DFT results

Ba₃FeGe₅O₁₄ (C2)
functional: r²SCAN+U
volume: 14.6 A^3/atom